crystal, symmetry, case, theory, remark, result
aqueous cleavage of the Si-O bond of SiF3-OSO2OH (a cluster model of SiO2 in sulfuric acid) by water (helped by H3PO4), -, "3 further explicit waters, etchant at 1 mol/L, associative path", r²SCAN-D4/SMD//B3LYP-D4, this method missed its lab check, free energy of the Si–O bond-breaking transition state TS4 relative to the isolated reactants at 25 °C -42.7 kJ/mol; ΔGPC relative to isolated reactants (T = 25 °C) -62.6 kJ/mol
gas-phase reaction AsH2(nPr) → AsH + C3H8, -, -, PBE0-D3(BJ), not checked against measurements, "reaction enthalpy at 298 K 127.2 kJ/mol; ΔS(298 K, 1 bar) for the reaction 143 J/(mol K)"
clean (100)-oriented tungsten surface, -, "one impact of a neutral 25 eV He atom, incident along the normal, on a line that passes 1.46 Å from W at the top and 1.59 Å from W at the top, slab at 0 K, depths below the host's highest atom, negative above it", r²SCAN molecular dynamics, "one trajectory, not a mean", kinetic energy of the substrate at t = 12.5 fs 0.15 eV; kinetic energy of the substrate at t = 15.7 fs 0.94 eV; kinetic energy of the substrate at t = 34.3 fs 2.45 eV; kinetic energy of the substrate at t = 44.2 fs 3.02 eV; kinetic energy of the substrate at t = 52.7 fs 3.75 eV; kinetic energy of the substrate at t = 78.7 fs 4.86 eV
tBuCOOH adsorbed on bare TiN(100), -, "coverage 0.86 per nm², reacted: split into C5H9O2 (on Ti) and H (on Ti), 1 O-H bond opened", r²SCAN+rVV10, this method missed its lab check; other products may be lower, reactive adsorption energy E_ads vs. gas-phase adsorbate (more negative = stronger binding) -2.58 eV
the reaction Co(CO)(NO)* → Co(CO)* + NO* on Co(0001), -, -, harmonic transition-state theory on optB88-vdW//rev-vdW-DF2, the same calculation in rev-vdW-DF2 missed its lab check on barriers, "log10 of the reverse rate coefficient in s⁻¹ per surface site at 300 °C, for unit coverages of the reacting species 11.2"
WCl6 on the hydroxylated (-111) facet of monoclinic-phase HfO2 bearing both terminal (2.3 nm⁻²) and bridging (2.3 nm⁻²) OH, -, "coverage 0.76 per nm², reacted: split into WCl5 (on Hf and O) and Cl (on Hf), 1 W-Cl bond opened", RPBE-D3//r²SCAN+rVV10, not checked against measurements; other products may be lower, reactive adsorption energy E_ads vs. gas-phase adsorbate (more negative = stronger binding) -2.83 eV
"amorphous Si2N2O with 1.7 NH2, 3.4 OH and 3.4 NH per nm²", -, "reaction Ru(tmm)(CO)3 → Ru(tmm)(CO)2* + CO (Ru(tmm)(CO)3 = tricarbonyl(trimethylenemethane)ruthenium) at a full inhibitor layer of (dimethylamino)trimethylsilane (bound by SiMe3(NMe2) + H* → SiC3H9* + C2H7N; 2.5 per nm²), less one molecule per cell,, 1.18 nm² cell", ωB97M-V//r²SCAN+rVV10, not checked against measurements; its edge-sharing tetrahedra may be unusually reactive; one patch of a glass that a learned potential made; the slab has a lower form, "TS energy relative to separated reactants 0.99 eV; surface reaction barrier starting from the adsorbed state 1.68 eV; inhibitor-induced shift in transition-state energy (inhibited minus uninhibited surface, each at its best site) 0.10 eV; energy of the adsorbed products relative to the separated reactants 0.34 eV; net reaction energy with reactants and products at infinite separation 0.64 eV"
Co1 Si2 Y1, "Cmcm, #63", "r2SCAN structure, axes c < a < b", r²SCAN, -, average carrier speed at the Fermi level 5.75 ×10⁵ m/s
non-crystalline In–Ga–Zn oxide with [In]:[Ga]:[Zn] = 1:1:4, -, "Zn atom (bonded to 4 O; to 5 O without the defect; 3.31 Å from the defect) at an O vacancy (charge +2; the missing O was bonded to 1 In, 1 Ga and 2 Zn; nearest metals Ga at 2.0 Å, Zn at 2.1 Å, Zn at 2.6 Å, In at 2.7 Å and Zn at 3.2 Å)", r²SCAN, "not checked against measurements; a learned potential made the glass; includes a lasting rearrangement of the glass; without the cell's charged background, about 0.2 eV higher per unit of positive charge; with the core hole its sign may differ", initial-state contribution to the Zn 1s binding energy shift from the average over Zn atoms in the defect-free film 0.07 eV; defect-induced initial-state shift in the Zn 1s binding energy of the same atom 0.19 eV
the product complex of the gas-phase ligand exchange NbF5 + Si2H6 → NbHF4 + SiH3SiH2F, -, singlet, r²SCAN-D4//ωB97X-D3(BJ), not checked against measurements, ΔH(298 K) relative to separated reactants 26.9 kJ/mol
Co(iPr-amd) adsorbed on Co/Si-terminated CoSi2(110), -, "iPr-amd: N,N'-diisopropylacetamidinate", RPBE//rev-vdW-DF2, the same calculation in rev-vdW-DF2 missed its lab check, "E_form using solid Co and CH4, NH3 and H2 gases as references 7.59 eV"
Si (elemental silicon), "Fd-3m, #227", "shear displacement of 1/2[1-10] across the (111) slip plane, in the shuffle set, with 2×10²⁰ free holes per cm³", r²SCAN, -, magnitude of the slip vector 3.850 Å
"hydroxylated α-Al2O3(0001), with 15.3 bridging OH per nm²", -, "Al atom (bonded to 3 Br, and to 3 O of the surface) of intact adsorbed AlBr3, coverage 0.73 per nm²", PBEsol ΔSCF on r²SCAN+rVV10 geometries, "its lab check passed, but had no case like this", Al 2p3/2 binding energy shift relative to the substrate peak 1.22 eV
"Ru (0001), bare", -, "reaction Hf(NMe2)4 → C8H23HfN4* + H* (by C-H scission; Hf(NMe2)4 = tetrakis(dimethylamido)hafnium) at a full inhibitor layer of acetic acid (bound by AcOH → C2H3O2* + ½ H2; 7.6 per nm²), 1.57 nm² cell, gas at 10 Pa", transition-state theory on r²SCAN+rVV10, "not checked against measurements; a higher saddle may lie on the way; the inhibitors move aside, over an unknown barrier; with estimated vibrations", "Arrhenius activation energy Ea with the adsorbed state as initial state, T = 250 °C 2.53 eV; log10 of the prefactor of the reaction from the adsorbed state in s⁻¹ at 250 °C 8.6; log10(k/s⁻¹) from the adsorbed state at 250 °C -15.7; log10 of the reactive uptake coefficient at 250 °C -30.3"
RuAl (ruthenium monoaluminide), "Pm-3m, #221", "randomly distributed Ru_Al substitutional defects, 6.1 per 100 lattice sites, or 12% of the Al sites", PBEsol, -, typical spacing from one aluminum atom to the closest other aluminum atom 2.94 Å; typical nearest-neighbor distance from Al to Ru 2.56 Å; typical spacing from one ruthenium atom to the closest other ruthenium atom 2.61 Å
HfSiO4 on Si(001), -, "Si dangling bond (backed by three Si) (charge 0; spin moment 1 μB; 0.7 Å into the Si from the interface; nearest its centre are Si at 0.0 Å, Si at 2.3 Å and Si at 2.3 Å) in a stack", PBEsol on HSE06 geometries, atoms' shifts narrowly missed their lab check; one small model of the interface, "defect-induced initial-state ΔEB(Si 2p) for one atom at a distance of 0.0 Å from the defect center 0.30 eV; defect-induced ΔEB(Si 2p) (initial state, averaged over 2 atoms 2.3 Å from the defect center) 0.09 eV; defect-induced initial-state ΔEB(Si 2p) for one atom at a distance of 2.4 Å from the defect center 0.01 eV; defect-induced initial-state ΔEB(O 1s) for one atom at a distance of 3.2 Å from the defect center -0.01 eV; defect-induced ΔEB(Si 2p) (initial state, averaged over 2 atoms 3.4 Å from the defect center) 0.04 eV; defect-induced ΔEB(Si 2p) (initial state, averaged over 2 atoms 3.8 Å from the defect center) 0.01 eV"
the reaction MoCl* + H* → Mo* + HCl* on Mo/Si-terminated tetragonal MoSi2(110), -, -, r²SCAN+rVV10//rev-vdW-DF2, the same calculation in rev-vdW-DF2 missed its lab check; a lower minimum lies just before the saddle, barrier height from the separately adsorbed reactants 2.20 eV
phosphorus-doped 3C-SiC (F-43m) with [P_Si] = 7.6×10²⁰ cm⁻³ (1.56% of that sublattice), -, "periodic array of neutral dopants, at the undoped r2SCAN lattice, no spin-orbit coupling", r²SCAN, not checked against measurements, penetration of the Fermi level into the rigid conduction band of the undoped host filled with as many electrons 0.421 eV; density of states at EF with the host bands unperturbed and EF shifted to give the same electron concentration 2.9e+21 per eV per cm³
tetragonal (P42/nmc) Hf0.5Zr0.5O2:Ca with Ca at a cation-site fraction of 9.38% and compensating V_O at an O-site fraction of 4.69%, -, "stress-free, one quasi-random Zr15Hf14Ca3O61 cell", r²SCAN+rVV10, "this method missed its lab check; the tetragonal cell is distorted, and is tetragonal only on average; nearer to cubic than to tetragonal", "mean static relative permittivity at constant strain 25.3; lowest principal clamped static permittivity ε^S 22.7; intermediate principal value of the clamped static dielectric tensor 25.7; ε_max^S (static, largest principal value) 27.6"
SiF* → F* + Si* on Ir(111), -, -, r²SCAN+rVV10//rev-vdW-DF2, not checked against measurements, ΔE_rxn (species adsorbed separately) 2.10 eV
"hydroxylated α-cristobalite SiO2(101) (single silanols, 4.9 OH/nm²)", -, "C atom (in C2H7HfO2S; bonded to 3 H and O; one of 2 alike) of the adsorbed product of the step O-Hf(OMe)3* + H2S → O-Hf(OMe)2(SH)* + MeOH (earlier: Hf(OMe)4 monomer binds at O-H and loses OMe as MeOH), coverage 0.61 per nm²", PBEsol ΔSCF on r²SCAN+rVV10 geometries, not checked against measurements; the product may have lower forms, Eb(C 1s) − Eb(1s of C bonded to 3 H and O in gaseous Hf(OMe)4) -0.18 eV
monoclinic (P21/c) HfO2 with Ce on 6.25% of the cation sites, -, "clamped to the polar phase's (001) plane at +3% biaxial strain, in its own lowest orientation, one quasi-random Hf30Ce2O64 cell", HSE06 on r²SCAN+rVV10 geometries, not checked against measurements, computed energy band gap (counting any defect levels) 4.05 eV
amorphous Si3N4 with 4.3 NH2 and 4.3 NH per nm², -, "reaction N-H* + Ru(EtCp)2 → N-Ru(EtCp)* + EtCpH (Ru(EtCp)2 = bis(ethylcyclopentadienyl)ruthenium) at a full inhibitor layer of dichlorodimethylsilane (bound by SiMe2Cl2 + H* → SiC2H6Cl* + HCl; 2.6 per nm²), less one molecule per cell,, 1.16 nm² cell, gas at 10 Pa", transition-state theory on ωB97M-V//r²SCAN+rVV10, not checked against measurements; its edge-sharing tetrahedra may be unusually reactive; one patch of a glass that a learned potential made; the slab has a lower form; with estimated vibrations, "lg(r_net / s⁻¹) per site, competing pathways excluded, T = 150 °C -27.0; lg(r_net / s⁻¹) per site, competing pathways excluded, T = 250 °C -22.1; lg(r_net / s⁻¹) per site, competing pathways excluded, T = 350 °C -18.8"
atomic Al adlayer on Mo(321), -, 1.11 nm² cell, optB88-vdW//rev-vdW-DF2, not checked against measurements, "ΔEf per adsorbate at 0.9 nm^-2 vs. Al(s), mean -1.30 eV; ΔEf per adsorbate at 5.4 nm^-2 vs. Al(s), mean -1.44 eV; ΔEf per adsorbate at 10.8 nm^-2 vs. Al(s), mean -1.15 eV; ΔEf per adsorbate at 16.2 nm^-2 vs. Al(s), mean -0.81 eV"
monoclinic zirconium(IV) oxide, "P21/c, #14", "N_{O} center, charge -1, at a 4-fold site of O, C1 symmetry, atom: the defect's N, with 4 Zr and 1 O as neighbours", HSE06 at r²SCAN's lattice, -, Einstein wavenumber ν̃_E in the stiffest direction with the remaining atoms held fixed 636 1/cm
reaction chain-C6* → CCCC* + C2* on Si-terminated MnP-type RhSi(011) (axes b < a < c), -, chain-C6: a chain of bare carbon atoms, harmonic transition-state theory on optB88-vdW//rev-vdW-DF2, the same calculation in rev-vdW-DF2 missed its lab check on barriers, "log10(kf/s⁻¹) at 200 °C -4.1; log10(kf/s⁻¹) at 300 °C -1.0; log10(kf/s⁻¹) at 400 °C 1.1; log10 of the reverse rate coefficient in s⁻¹ per surface site at 300 °C, for unit coverages of the reacting species 2.7"
4H-SiC, P63mc, "F on C's site next to a vacancy of C, 4H polytype, charge 0, spin 1/2, on the quasi-cubic site of C and the quasi-cubic site of C, about C1 symmetry, nucleus: Si with 4 C at 1.87 to 1.89 Å, 2.9 Å from the atom with the most spin", HSE06, the isotropic part lacks core polarization, eigenvalue of A(²⁹Si) closest to zero -30.5 MHz; middle principal silicon-29 HFC value by magnitude -31.6 MHz; ²⁹Si principal hyperfine coupling constant of largest magnitude -36.6 MHz
amorphous oxide of In and Zn in the atomic ratio 1:3, -, "O atom (neighbours Zn at 1.93 Å (which has 4 O), Zn at 1.93 Å (4 O), Zn at 2.05 Å (4 O), In at 2.12 Å (6 O)), defect-free, quenched sample 4, 1 eV broadening, energy scale calibrated to ZnO's measured peak", LAK with a full core hole on r²SCAN geometries, such values missed their lab check; a learned potential made the glass, "O K-edge onset energy (σ = 0.25 Mb) 532.02 eV; O K-edge XAS intensity-weighted average energy (IWAE, 528–548 eV) 538.78 eV; X-ray absorption peak energy Ep (O K edge, 1st of 3 peaks) 533.8 eV; energy position of oxygen K-edge XANES peak 2 of 3 536.9 eV; O K-edge XANES peak position (peak 3 of 3) 545.9 eV"
"magnesium- and tantalum-codoped wurtzite AlN, with 16.7% and 8.33% of cation sites occupied, respectively", -, "(0001) film at -3% biaxial strain, one quasi-random Al36Mg8Ta4N48 cell", r²SCAN, the same calculation in r2SCAN+rVV10 missed its lab check, squared thickness-mode coupling factor k_t² 3.7 %
underdense amorphous InGaZnO4 of density 5.53 g/cm³, -, "O atom (bonded to 1 In, 1 Ga and 1 Zn; 2.98 Å from the defect) at an O vacancy holding one H (charge -1; as H on metal; the missing O was bonded to 2 In, 1 Ga and 1 Zn; nearest metals Zn at 1.9 Å, Ga at 2.0 Å, In at 2.6 Å, In at 2.8 Å and Ga at 3.2 Å)", r²SCAN, "not checked against measurements; a learned potential made the glass; metals trap two of the electrons, and in HSE06 such forms are almost never as stable as charge +1; without the cell's charged background, about 0.2 eV higher per unit of positive charge; with the core hole its sign may differ", initial-state contribution to the O 1s binding energy shift from the average over O atoms in the defect-free film 0.03 eV; defect-induced initial-state shift in the O 1s binding energy of the same atom 0.28 eV
"polar orthorhombic (Pca21) HfO2 with Al on 6.25% of the cation sites and compensating vacancies on 1.56% of the O sites, with the dopants filling adjacent cation planes in turn, normal to the polar phase's b axis", -, "stress-free, Hf30Al2O63 cell, uniform polarization reversal through the tetragonal structure", r²SCAN+rVV10, not checked against measurements, "switching barrier Eb 32.3 meV per formula unit; energy of the polarization-reversed state with respect to the starting state, for a fixed dopant arrangement 14.6 meV per formula unit; spontaneous polarisation along c, taken as half the switched charge 45.7 μC/cm²"
wurtzite GaN, P63mc, "O on N's site next to a vacancy of Ga, charge +1, spin 3/2, about Cs symmetry, nucleus: Ga with 4 N at 1.93 to 1.95 Å, 1.93 Å from the atom with the most spin", r²SCAN on HSE06 geometries, a state with opposed spins is lower; the ground state is unsure, ⁶⁹Ga quadrupole coupling constant 11.4 MHz; spin-up minus spin-down electron count in the atom's Voronoi cell -0.006 electrons